Computed values

When MoN2 (P-6m2) (under 10 GPa pressure) is calculated with PBEsol, the frequency of the lowest Γ-point optical mode (negative values denote imaginary frequencies) is 595.8 1/cm, the isotropic average of the lattice thermal conductivity tensor at 300 K is 195.7 W/m·K, the lattice contribution to the thermal conductivity normal to the c axis at 300 K is 179.4 W/m·K, the lattice thermal conductivity in the c direction at 300 K is 228.2 W/m·K and the mean κ_lat of the monoisotopic crystal at T = 300 K is 281.0 W/m·K. We ran HSE06 on VSi2 (Fddd) ((100) biaxial strain, ε∥ = -1.5%, ε⊥ = 0) and found that its frequency of the lowest Γ-point optical mode (negative values denote imaginary frequencies) is 217.4 1/cm. We ran r2SCAN on HfSn3O8 (Immm) and found that its frequency of the lowest Γ-point optical mode (negative values denote imaginary frequencies) is 73.93 1/cm, its isotropic average of the lattice thermal conductivity tensor at 300 K is 27.73 W/m·K and its mean κ_lat of the monoisotopic crystal at T = 300 K is 28.56 W/m·K. We ran Stillinger-Weber (force field) on Cd3Zn2Te5 (R3m) and found that its frequency of the lowest Γ-point optical mode (negative values denote imaginary frequencies) is 29.28 1/cm. When Cu2SrO2 (I4_1/amd) (uniaxial [001] strain of +2%) is calculated with PBEsol, the frequency of the lowest Γ-point optical mode (negative values denote imaginary frequencies) is 51.77 1/cm, the isotropic average of the lattice thermal conductivity tensor at 300 K is 2.671 W/m·K, the lattice contribution to the thermal conductivity normal to the c axis at 300 K is 2.636 W/m·K, the lattice thermal conductivity in the c direction at 300 K is 2.741 W/m·K and the mean κ_lat of the monoisotopic crystal at T = 300 K is 2.680 W/m·K. We ran HSE06 on pseudowollastonite-type SrSiO3 ((100) biaxial strain, ε∥ = +1.6%, ε⊥ = 0) and found that its frequency of the lowest Γ-point optical mode (negative values denote imaginary frequencies) is 79.81 1/cm. When Bi3GaAl2Rb3H3 (R3) (+3% strain along [1-100], no Poisson relaxation) is calculated with SevenNet-0+D3(BJ) (machine-learned potential), the frequency of the lowest Γ-point optical mode (negative values denote imaginary frequencies) is 41.85 1/cm. When GaCl (Cmcm) (uniaxial [001] strain of +0.8%) is calculated with optB88-vdW, the frequency of the lowest Γ-point optical mode (negative values denote imaginary frequencies) is 48.12 1/cm. When Pd2YMg2 (I4/mmm) (using the Mg2YNi2 cell parameters) is calculated with HISS, the frequency of the lowest Γ-point optical mode (negative values denote imaginary frequencies) is 106.4 1/cm. We ran HSE06 on Sb2AlP2As (P-3m1) and found that its frequency of the lowest Γ-point optical mode (negative values denote imaginary frequencies) is -119.2 1/cm. We ran HISS on TlSbF4 (C2) (under biaxial strain of -2% in the (001) plane) and found that its frequency of the lowest Γ-point optical mode (negative values denote imaginary frequencies) is 40.24 1/cm. When GaInSeTe (P3m1) (under biaxial strain of -1.5% in the (0001) plane) is calculated with HSE06+D3, the frequency of the lowest Γ-point optical mode (negative values denote imaginary frequencies) is 10.85 1/cm. We ran SevenNet-l3i5 (machine-learned potential) on HgNiYSi2 (I-4m2) and found that its frequency of the lowest Γ-point optical mode (negative values denote imaginary frequencies) is 39.67 1/cm. When HgZnSeTe (P3m1) (under biaxial strain of +3% in the (001) plane) is calculated with PET-OMAD-S (machine-learned potential), the frequency of the lowest Γ-point optical mode (negative values denote imaginary frequencies) is 20.51 1/cm. We ran PBEsol on SrK2SiO4 (I-42m) and found that its frequency of the lowest Γ-point optical mode (negative values denote imaginary frequencies) is 13.32 1/cm, its direction-averaged optical dielectric constant is 2.889, its long-wavelength index of refraction (isotropic average) is 1.700 and its birefringence n∥ − n⊥ relative to the optic axis is 0.059. When CoLuSi (P4/nmm) is calculated with HSE06, the frequency of the lowest Γ-point optical mode (negative values denote imaginary frequencies) is 104.5 1/cm.